compound  theory  segregation energy with respect to a bulk site [eV]  n-SBH change [eV]
P_Si in the film at the a-Ti0.50(Si,Ge)0.50/Si0.5Ge0.5 interface (sample 15, site 2, neighbors: 1 Ti, 2 Ge, 2 Si)  HSE06 with spin–orbit coupling  -0.83  -0.140
wide sample 6 of an amorphous Ti0.50(Si,Ge)0.50 contact to Si0.5Ge0.5 with Se-for-Si substitution at film site 1 (coordination: 3 Ge, 1 Si)  HSE06 with spin–orbit coupling  -1.99  -0.191